Calculated properties

B substituting for Si at the coincidence interface of tetragonal MoSi2(110) with TiN(001), one solute atom per 1.06 nm², matched at 6:12 surface cells, rotated by 1.7°, TiN strained by 2.7% and -3.8% by r²SCAN (remark: not checked against measurements; an idealized interface, with no sites tried inside the TiN) → E_seg at the most stable segregation site, relative to a substitutional site in bulk MoSi₂ (negative if bound) -0.91 eV
Ru replacing Si at the (114)[1-10] STGB in C11b MoSi₂, solute swapped for a Si atom 0.7 Å from the plane of the boundary, one per 0.81 nm² of boundary area by r²SCAN (remark: not checked against measurements; may not be fully relaxed) → segregation energy E_seg (zero: solute substituting in bulk MoSi₂, negative: bound) -2.84 eV
Al substituting for Si at the coincidence interface of tetragonal MoSi2(110) with two sheets of graphene, one solute atom per 0.71 nm², matched at 4:13 surface cells, rotated by 13.9°, graphene strained by 2.1% and 1.8% by RPBE+D4 (remark: not checked against measurements; an idealized interface, with no sites tried inside the graphene) → E_seg at the most stable segregation site, relative to a substitutional site in bulk MoSi₂ (negative if bound) -0.41 eV
P-for-Si substitution at the coincidence interface of Ti(0001) on tetragonal MoSi₂(110), substitution at the most compressed Si site, one solute atom every 0.71 nm², surface cells coinciding 4:9, rotation angle 0.1°, Ti strained 2.8%/2.5% by r²SCAN (remark: not checked against measurements; an idealized interface, with no sites tried inside the Ti; a lower structure may exist; a lower, rearranged form isn't counted) → segregation energy E_seg (zero: solute substituting in bulk MoSi₂, negative: bound) -0.84 eV